DFT results

crystal  space group  method  remark  energy of mixing from CaRhFeP2 and CaRhFeAs2 in the I-4m2 structure [meV/atom]
CaRhFeAsP  C2  optB86b-vdW  doubtful: it includes the strain energy of another functional's geometry  -0.991